First-principles data

Q: What does HSE06 with spin–orbit coupling give for hole carriers in Mg$_{2}$SrBa$_{3}$Si$_{4}$O$_{14}$ in No. 8 (remark: The holes are so heavy that they may hop rather than move in bands, which the calculation assumes)?
A: The Seebeck coefficient α for a doping density of 1e+18/cm³ at 900 K is 854 μV/K, the Seebeck coefficient α for a doping density of 1e+19/cm³ at 900 K is 656 μV/K, the Seebeck coefficient α for a doping density of 1e+20/cm³ at 900 K is 457 μV/K and the Seebeck coefficient α for a doping density of 1e+21/cm³ at 900 K is 259 μV/K.

Task: estimate the HSE06 with spin–orbit coupling result for hole carriers in SnRhSbO$_{6}$ in No. 102 (remark: The holes are so heavy that they may hop rather than move in bands, which the calculation assumes).
Answer: Seebeck coefficient α for a doping density of 1e+18/cm³ at 900 K 858 μV/K, Seebeck coefficient α for a doping density of 1e+19/cm³ at 900 K 660 μV/K, Seebeck coefficient α for a doping density of 1e+20/cm³ at 900 K 462 μV/K and Seebeck coefficient α for a doping density of 1e+21/cm³ at 900 K 262 μV/K

Task: estimate the HSE06 with spin–orbit coupling result for hole carriers in NaCl-type CdS.
Answer: Seebeck coefficient α for a doping density of 1e+18/cm³ at 900 K 780 μV/K, Seebeck coefficient α for a doping density of 1e+19/cm³ at 900 K 634 μV/K, Seebeck coefficient α for a doping density of 1e+20/cm³ at 900 K 436 μV/K and Seebeck coefficient α for a doping density of 1e+21/cm³ at 900 K 238 μV/K

Q: What does HSE06 with spin–orbit coupling give for mobile electrons in chalcopyrite GaAgSe$_{2}$?
A: The Seebeck coefficient α for a doping density of 1e+18/cm³ at 900 K is -374 μV/K, the Seebeck coefficient α for a doping density of 1e+19/cm³ at 900 K is -189 μV/K and the Seebeck coefficient α for a doping density of 1e+20/cm³ at 900 K is -65 μV/K.

Task: estimate the r²SCAN with spin–orbit coupling result for mobile electrons in NaLi$_{3}$N$_{4}$H$_{8}$ in No. 82.
Answer: Seebeck coefficient α for a doping density of 1e+18/cm³ at 900 K -562 μV/K, Seebeck coefficient α for a doping density of 1e+19/cm³ at 900 K -365 μV/K and Seebeck coefficient α for a doping density of 1e+20/cm³ at 900 K -179 μV/K

Q: What does HSE06 with spin–orbit coupling give for hole carriers in GaAg$_{2}$BO$_{4}$ in No. 82?
A: The Seebeck coefficient α for a doping density of 1e+18/cm³ at 900 K is 874 μV/K, the Seebeck coefficient α for a doping density of 1e+19/cm³ at 900 K is 675 μV/K, the Seebeck coefficient α for a doping density of 1e+20/cm³ at 900 K is 477 μV/K and the Seebeck coefficient α for a doping density of 1e+21/cm³ at 900 K is 278 μV/K.

Task: estimate the r²SCAN with spin–orbit coupling result for electrons in Mg2Cd3TeS4 in I-4m2.
Answer: Seebeck coefficient α for a doping density of 1e+18/cm³ at 900 K -432 μV/K, Seebeck coefficient α for a doping density of 1e+19/cm³ at 900 K -240 μV/K and Seebeck coefficient α for a doping density of 1e+20/cm³ at 900 K -89 μV/K

Q: What does r²SCAN with spin–orbit coupling give for hole carriers in Ag$_{2}$La$_{2}$O$_{2}$TeSe in No. 99?
A: The Seebeck coefficient α for a doping density of 1e+18/cm³ at 900 K is 642 μV/K, the Seebeck coefficient α for a doping density of 1e+19/cm³ at 900 K is 445 μV/K, the Seebeck coefficient α for a doping density of 1e+20/cm³ at 900 K is 261 μV/K and the Seebeck coefficient α for a doping density of 1e+21/cm³ at 900 K is 125 μV/K.